DFT results

When cubic N1 Sc2 Ti6 [Fm$\bar{3}$m] is calculated with revTPSS, the density of states within about 0.2 eV of the Fermi level is 1.271 states/eV per atom.
We ran DFT-PBEsol on Ca2RuCoSn4 [Amm2] and found that its density of states within about 0.2 eV of the Fermi level is 0.536 states/eV per atom, its shear modulus (Hill average) is 41.80 GPa, its Young's modulus (Hill average) is 106.2 GPa, its Poisson's ratio (Hill average) is 0.271, its longitudinal speed of sound in a polycrystal is 4.353 km/s and its transverse speed of sound in a polycrystal is 2.441 km/s.
We ran DFT-HSE06 on monoclinic Pt1 Rh6 [C2/m] and found that its density of states within about 0.2 eV of the Fermi level is 0.894 states/eV per atom.
When hexagonal Ga2 La1 Ni4 Y1 [P$\bar{6}$m2] (+3.6% biaxial strain in (0001), no Poisson relaxation) is calculated with HLE17, the density of states within about 0.2 eV of the Fermi level is 0.793 states/eV per atom.
When Mn2FeCoNi2 [P3m1] (+3% shear strain between [11-20] and [1-100]) is calculated with DFT-PBEsol, the density of states within about 0.2 eV of the Fermi level is 1.450 states/eV per atom, the spin polarisation near the Fermi level is -23.34 %, the largest spin moment on one atom is 3.089 μB, the energy relative to the unstrained cell is 2.599 meV/atom and the shear stress is 2.472 GPa.
We ran optB86b-vdW on hexagonal Ge2 V1 [P6$_2$22] (-1% biaxial strain parallel to (0001)) (remark: doubtful: the average over energy may be far from the value at the Fermi level itself, and can even change the other way) and found that its density of states within about 0.2 eV of the Fermi level is 0.638 states/eV per atom.
When monoclinic Al4 Cu2 Pt1 [C2/m] is calculated with r2SCAN+rVV10, the density of states within about 0.2 eV of the Fermi level is 0.338 states/eV per atom.
When Sr2MgAg4Ga3 [P-4m2] is calculated with vdW-DF2, the density of states within about 0.2 eV of the Fermi level is 0.535 states/eV per atom.
We ran HISS on NbRuMo4 [Cmmm] and found that its density of states within about 0.2 eV of the Fermi level is 0.577 states/eV per atom, its shear modulus (Hill average) is 130.2 GPa, its Young's modulus (Hill average) is 339.2 GPa, its Poisson's ratio (Hill average) is 0.302, its longitudinal speed of sound in a polycrystal is 6.642 km/s and its transverse speed of sound in a polycrystal is 3.535 km/s.
We ran DFT (LDA) on tetragonal Al3 Mo4 Nb1 [P4/mmm] and found that its density of states within about 0.2 eV of the Fermi level is 0.616 states/eV per atom.
We ran rev-vdW-DF2 on trigonal Pt3 S2 Se2 Te2 [P3m1] (+3% axial strain in the [11$\bar{2}$0] direction) and found that its density of states within about 0.2 eV of the Fermi level is 0.339 states/eV per atom, its energy relative to the unstrained cell is 6.757 meV/atom and its uniaxial stress, positive in tension is 3.489 GPa.
When orthorhombic Co1 Cu3 Ni1 [Imm2] ([001], [010] shear strain component = +5.4%) is calculated with DFT-r2SCAN, the density of states within about 0.2 eV of the Fermi level is 0.523 states/eV per atom, the spin polarisation near the Fermi level is -32.38 %, the largest spin moment on one atom is 1.960 μB, the energy relative to the unstrained cell is 10.63 meV/atom and the shear stress is 5.580 GPa.
We ran v2-sregTM on BaPdSiGe2 [I4mm] (+0.75% biaxial strain in the (001) plane) and found that its density of states within about 0.2 eV of the Fermi level is 0.398 states/eV per atom.
When PtPd2Te3Se3 [P3m1] is calculated with DFT-PBEsol, the density of states within about 0.2 eV of the Fermi level is 0.424 states/eV per atom.
We ran optB88-vdW on hexagonal Cu6 Nb1 Ti2 [P6/mmm] and found that its density of states within about 0.2 eV of the Fermi level is 0.581 states/eV per atom.
When cubic O2 Pb1 [Fm$\bar{3}$m] (at p = 4.5 GPa) is calculated with vdW-DF2, the density of states within about 0.2 eV of the Fermi level is 0.431 states/eV per atom and the mean Fermi velocity is 1.851 10⁵ m/s.